Simulation summary

InAl2PAs2 (I-4m2)
functional: LDA
C33: 105.2 GPa
C44: 48.68 GPa
VRH Poisson's ratio: 0.285
Vickers hardness (empirical model): 5.676 GPa
polycrystalline longitudinal elastic wave velocity v_l: 5.459 km s⁻¹
transverse wave speed c_T in a polycrystalline solid: 2.991 km s⁻¹

TlInBr3 (R3)
functional: r²SCAN
total (electronic + ionic) dielectric constant: 15.1

MgSc2Ru (P4/mmm), constrained to the MgSc2Zr lattice
functional: GGA-PBEsol
remark: without LO-TO splitting
ω_max(Γ): 264 1/cm

BaPt3Cu2 (P6/mmm)
functional: r²SCAN
average volume per atom: 18.0 A^3/atom

ScZrV2P2 (I4mm)
functional: AM05
remark: doubtful: it includes the strain energy of another functional's geometry
formation energy per atom: -1.18 eV atom⁻¹

ZrVSb (I4/mmm)
functional: GGA-PBEsol
C33: 236.1 GPa
C44: 40.92 GPa
VRH Poisson's ratio: 0.337
polycrystalline longitudinal elastic wave velocity v_l: 5.164 km s⁻¹
transverse wave speed c_T in a polycrystalline solid: 2.562 km s⁻¹
Debye temperature from elastic wave velocities: 321.0 K

SnHfSiGeO7 (P1)
functional: MACE-MPA-0 (machine-learned potential)
Debye temperature from elastic wave velocities: 428.8 K

LiAgSc2Te4 (I-4)
functional: GGA-PBEsol
hole effective mass (harmonic mean over directions): 1.824 m₀
polycrystalline shear modulus in the Voigt-Reuss-Hill approximation: 5.39 GPa
VRH-averaged elastic modulus E: 15.33 GPa
C11: 37.65 GPa
C12: 29.04 GPa